Calculations on Nb on Zr's site next to a vacancy of O in monoclinic ZrO2 (space group P21/c) (charge -1, spin 1, on the O site with 4 Zr at a mean 2.21 Å, about C1 symmetry, nucleus: Zr with 6 O at 2.01 to 2.32 Å, 3.3 Å from the atom with the most spin) with r2SCAN on HSE06 geometries (remark: not checked against measurements) yield a ⁹¹Zr quadrupole coupling constant CQ of -25.7 MHz.
Calculations on C on O's site next to Sc on Hf's site in HfZrO4 (space group Pc) (polar orthorhombic phase, Hf and Zr in alternate (001) planes, charge 0, spin 1/2, on the O site with 2 Hf and 1 Zr at a mean 2.11 Å, about C1 symmetry, nucleus: Zr with 6 O at 2.04 to 2.34 Å and 1 C at 2.36 Å, 2.36 Å from the atom with the most spin) with HSE (remark: this charge is never the stable one) yield a ⁹¹Zr quadrupole coupling constant CQ of -39.7 MHz, an asymmetry parameter η of 0.84, a spin-up minus spin-down electron count in the atom's Voronoi cell of 0.070 electrons, a net s-electron spin within the atom's projector augmented-wave sphere of 0.015 electrons, a PAW-sphere p spin population of the atom of 0.005 electrons and a d-orbital spin population in the atom's PAW sphere of 0.042 electrons.
With r2SCAN on HSE06 geometries, we obtain for lanthanum incorporated on the zirconium sublattice adjacent to lanthanum incorporated on the zirconium sublattice in zircon-type ZrSiO4 (charge -1, spin 1/2, about Cs symmetry, nucleus: Zr with 8 O at 2.08 to 2.32 Å, 4.53 Å from the atom with the most spin) a ⁹¹Zr quadrupole coupling constant CQ of -22.5 MHz and a spin-up minus spin-down electron count in the atom's Voronoi cell of -0.005 electrons.
Calculations on zirconium incorporated on the hafnium sublattice adjacent to fluorine incorporated on the oxygen sublattice in orthorhombic HfO2 (hafnium(IV) oxide) (space group Pca2_1, orthorhombic) (charge 0, spin 1/2, on the O site with 3 Hf at a mean 2.10 Å, about C1 symmetry, nucleus: Zr with 6 O at 2.10 to 2.38 Å and 1 F at 2.21 Å, part of the defect and with the most spin) with PBEsol on HSE06 geometries (remark: not checked against measurements; the electron may be partly the host's own) yield a ⁹¹Zr quadrupole coupling constant CQ of 23.3 MHz.